Calculated properties

## BaYZn2 [P4/mmm]
r²SCAN results
states at the Fermi level per eV per atom of its element (Ba 5d): 0.67
states at the Fermi level per eV per atom of its element (Y 4d): 1.11
states at the Fermi level per eV per atom of its element (Zn 3d): 0.010

## Na3HoEr2Te6 [C2/m]
r²SCAN+rVV10 results
remark: 4f levels left out
energy above hull: 0.0 meV/atom
density: 6.04 g/cm³
formation energy with spin-orbit coupling: -1.541 eV/atom